RPBE run on ThPd5Cd2 (100) surface [Pbam, orthorhombic] finished: surface energy σ = 0.53 J/m²
r2SCAN run on Mg16TeSe12S3 (11-21) surface [P63/mmc, hexagonal] finished: surface energy σ = 0.58 J/m²
r2SCAN run on Bi6Al5IrW6O36 (10-12) surface [P321, trigonal] (remark: perhaps lowered by a distortion) finished: surface energy σ = 0.65 J/m²
r²SCAN+rVV10 run on Sc3Sn4N2 [P-3m1], (0001) surface finished: surface energy σ = 0.42 J/m²
r2SCAN run on PtGe3O8 (201) surface [P-421m, tetragonal] finished: surface energy σ = 1.46 J/m²
r²SCAN+rVV10 run on AgIn(CO3)2 (0001) surface [P63/m, hexagonal] finished: surface energy σ = 0.55 J/m²
r2SCAN run on Ti5O (110) surface [C2/c, monoclinic] finished: surface energy σ = 2.26 J/m²
r2SCAN run on Ba15EuSc16O40 (001) surface [Pm, monoclinic] finished: surface energy σ = 1.00 J/m²
r²SCAN+rVV10 run on Sb3TeSe3 (310) surface [I-43m, cubic] finished: surface energy σ = 0.32 J/m²
r²SCAN+rVV10 run on Mg10Sb2Te7 (100) surface [I-4m2, tetragonal] finished: surface energy σ = 0.55 J/m²
r2SCAN run on Fe6Si2P (10-11) surface [P-62m, hexagonal] finished: surface energy σ = 1.78 J/m²
r2SCAN run on Ba3NTe (010) surface [Cmcm, orthorhombic] finished: surface energy σ = 0.13 J/m²
r2SCAN run on LiMg4RhF12 (116) surface [I41md, tetragonal] (remark: may be polar) finished: surface energy σ = 0.94 J/m²
r²SCAN+rVV10 run on Sc3TiRh4BiTe3 (100) surface [P-43m, cubic] (remark: may be polar) finished: surface energy σ = 1.55 J/m²
r2SCAN run on V5Mn2Ru [P4/mmm], (110) surface finished: surface energy σ = 2.67 J/m²
r2SCAN run on W3MoN6 (011) surface [P21, monoclinic] finished: surface energy σ = 2.30 J/m²